- GaN, Mn_Ga-Be_i, charge +2, spin 2, about Cs symmetry, nucleus: Ga with 4 N at 1.94 to 1.98 Å, 3.22 Å from the atom with the most spin: HSE06 (remark: the isotropic part lacks core polarization) principal value of A(⁶⁹Ga) closest to zero 16.6 MHz, intermediate-magnitude principal value of the ⁶⁹Ga hyperfine tensor 16.6 MHz, principal value of A(⁶⁹Ga) with the greatest magnitude 19.1 MHz